{"formula": "orthorhombic Hf1 O6 Sr2 Ti1", "sg": "No. 38", "case": "(010) in-plane biaxial strain of -0.8%", "xc": "DFT-PBEsol", "CBM effective mass [m_e]": 1.78}
{"formula": "α-molybdenum ditelluride", "case": "+2.4% strain applied along the [1-100] axis", "xc": "DFT (LDA)", "remark": "doubtful", "CBM effective mass [m_e]": 0.46}
{"formula": "14H-silicon carbide", "sg": "No. 156", "xc": "GFN1-xTB (tight binding)", "CBM effective mass [m_e]": 0.64, "measured": "SiC (α, P63mc): electron mass 0.62 m_e (weighted average over directions)"}
{"formula": "trigonal Al3 As2 P1", "sg": "No. 156", "case": "(11-20) in-plane biaxial strain of +0.5%", "xc": "DFT-PBE", "remark": "doubtful", "CBM effective mass [m_e]": 0.33}
{"formula": "cubic lead titanate", "sg": "No. 221", "case": "fixed PbSnO3 cell", "xc": "revTPSS", "remark": "doubtful", "CBM effective mass [m_e]": 0.74}
{"formula": "rhombohedral Ca1 Sb1 Se3", "sg": "No. 148", "xc": "PBE+D3(BJ)", "CBM effective mass [m_e]": 0.61}
{"formula": "orthorhombic Ge3 O8 Zr1", "sg": "No. 21", "case": "(001) in-plane biaxial strain of +0.5%", "xc": "DFT-PBE", "CBM effective mass [m_e]": 0.38}
{"formula": "monoclinic Be1 Cd4 S8 Zn3", "sg": "No. 6", "xc": "r2SCAN+D4", "CBM effective mass [m_e]": 0.21}
{"formula": "tetragonal sodium orthovanadate", "sg": "No. 121", "case": "fixed Ag3VO4 cell", "xc": "r2SCAN+SOC", "CBM effective mass [m_e]": 2.61}
{"formula": "orthorhombic As1 O4 P1", "sg": "No. 62", "xc": "GLLB-SC", "CBM effective mass [m_e]": 1.28}
{"formula": "rhombohedral Ag1 Au3 O2", "sg": "No. 166", "case": "(0001) in-plane biaxial strain of -0.75%", "xc": "TPSS", "CBM effective mass [m_e]": 0.81}
{"formula": "orthorhombic Al1 Cu2 Ga1 O4", "sg": "No. 44", "xc": "DFT (LDA)", "CBM effective mass [m_e]": 0.56}
{"formula": "monoclinic Al1 Ga1 O3", "sg": "No. 8", "case": "(001) in-plane biaxial strain of +0.5%", "xc": "PBE+D3(BJ)", "CBM effective mass [m_e]": 0.30}
{"formula": "GeSi2N4", "sg": "P21/m", "case": "+1% uniaxial strain along [001], other dimensions held", "xc": "DFT-PBE", "CBM effective mass [m_e]": 0.42}
{"formula": "magnesium aluminate spinel", "xc": "DFT (LDA)", "CBM effective mass [m_e]": 0.46}
{"formula": "trigonal Mg1 Sn2 Te8 Zn5", "sg": "No. 156", "xc": "DFT-PBEsol", "CBM effective mass [m_e]": 0.60}
{"formula": "tetragonal Ba2 Cl6 Li1 Rb1", "sg": "No. 123", "case": "3 GPa", "xc": "BLYP", "CBM effective mass [m_e]": 0.57}
{"formula": "monoclinic La4 O9 Y2", "sg": "No. 12", "case": "(001) in-plane biaxial strain of +3%", "xc": "LAK", "CBM effective mass [m_e]": 1.52}
{"formula": "S1 Se1 W1", "case": "2D form, biaxially strained in plane by +0.8%", "xc": "LAK", "CBM effective mass [m_e]": 0.31}
{"formula": "orthorhombic Cl1 I1 In2", "sg": "No. 38", "case": "under biaxial strain of +3.6% in the (001) plane, other dimensions fixed", "xc": "DFT (LDA)", "CBM effective mass [m_e]": 0.28}
{"formula": "trigonal C2 Si1 Zr1", "sg": "No. 156", "xc": "DFT-PBEsol", "CBM effective mass [m_e]": 0.65}
{"formula": "trigonal C8 Pb1 Si7", "sg": "No. 156", "xc": "GFN1-xTB (tight binding)", "CBM effective mass [m_e]": 0.53}
{"formula": "rhombohedral sodium bismuth sulfide", "sg": "No. 166", "case": "(0001) in-plane biaxial strain of -1.6%", "xc": "r2SCAN+D3(BJ)", "CBM effective mass [m_e]": 0.27}
{"formula": "tetragonal O6 Pb1 Sr2 Ti1", "sg": "No. 99", "case": "+1% strain applied along the [100] axis", "xc": "GLLB-SC", "CBM effective mass [m_e]": 0.35}
{"formula": "orthorhombic germanium monosulfide", "sg": "No. 62", "case": "(100) in-plane biaxial strain of -2.4%", "xc": "rev-vdW-DF2", "CBM effective mass [m_e]": 0.24}
{"formula": "Sn2PtS3Se3", "case": "sheet", "xc": "DFT-PBE", "remark": "doubtful", "CBM effective mass [m_e]": 1.06}
{"formula": "rhombohedral germanium carbide", "sg": "No. 166", "xc": "DFT-PBE", "CBM effective mass [m_e]": 0.31}
{"formula": "tetragonal Al2 La1 O6 Y1", "sg": "No. 121", "case": "uniaxial ε_[001] = -4.5%, ε_⊥ = 0", "xc": "DFT-PBEsol", "CBM effective mass [m_e]": 0.60}
{"formula": "GaB2N3", "sg": "R32", "xc": "rVV10", "CBM effective mass [m_e]": 0.57}
{"formula": "orthorhombic Ga1 Se1 Te1 Tl1", "sg": "No. 69", "case": "-2% strain applied along the [100] axis", "xc": "DFT-PBE", "CBM effective mass [m_e]": 0.41}
{"formula": "cubic perovskite AlBiO3", "sg": "Pm-3m", "case": "at 10 GPa", "xc": "DFT-PBE", "CBM effective mass [m_e]": 0.19}
{"formula": "tetragonal In1 N4 Sc2 Y1", "sg": "No. 139", "case": "shear strain of +4.5% between the [110] and [001] directions", "xc": "DFT-r2SCAN", "CBM effective mass [m_e]": 0.36}